Computed values

Crystal	Symmetry	Functional	Density of states within about 0.2 eV of the Fermi level [states/eV per atom]
CdGePCl	P3m1	rev-vdW-DF2	0.249